First-principles data

r2SCAN+rVV10 predicts that Th<sub>3</sub>Pt<sub>3</sub>As<sub>4</sub> in I-43d has a volume of 21.7 Å³/atom.

r2SCAN predicts that Lu6FeGe2 in P-62m has a volume of 23.1 Å³/atom.

HSE06 gives BaMg(BO<sub>3</sub>)F in P-6c2 a calculated band gap of 5.96 eV.

r2SCAN predicts that KGd<sub>5</sub>S<sub>6</sub> in P-3m1 has a density of 6.06 g/cm³, an energy above competing phases of 8 meV/atom, a cohesive energy of 5.44 eV/atom and a states at Fermi level of 0.39 per eV per atom.

r2SCAN+rVV10 predicts that HfGeF8 in C2/c has a density of 5.12 g/cm³, an energy above competing phases of 37 meV/atom and a cohesive energy of 5.10 eV/atom.

r2SCAN gives Mg3Ni2As in Fd-3m a net moment of 0.00 μB/atom.

r2SCAN+rVV10 predicts that PbSnTe2 in R-3m has a bulk modulus of 45 GPa.

r2SCAN+U predicts that Ra2CoPdO4 in I4/mmm has a calculated band gap of 0.82 eV.